Calculated properties

When trigonal SnSi2Ge3 (11-20) in P3m1, trigonal (6.1 Å thick hydrogen-passivated film) is calculated with r2SCAN, the electron affinity is 3.1 eV.

When a two-dimensional (2D) nanosheet of ordered CrI0.5Cl2.5 is calculated with PBE (remark: doubtful), the electron affinity is 5.1 eV.

When a two-dimensional (2D) nanosheet of 1T-SnSe2 in P-3m1, trigonal (number of layers: 2) is calculated with PBEsol+D3, the electron affinity is 5.3 eV. Experiment gives SnSe2 (P-3m1) an electron affinity of 5.18 eV (n-type).

We ran PBE0@PBE on the (10-10) surface of Sr2MgH6 in P-3m1 (14.1 Å film) and found that its electron affinity is 0.7 eV.